Computed values

Task: estimate the DFT-r2SCAN result for hexagonal O<sub>19</sub>Ta<sub>6</sub>Th<sub>2</sub> (P6<sub>3</sub>/m, No. 176) (NSP calculation).
Answer: density 8.69 g/cc and cohesive energy of the solid 7.53 eV/atom

Task: estimate the r²SCANh result for LiCaBi (F-43m).
Answer: total magnetic moment per atom 0.00 μB per atom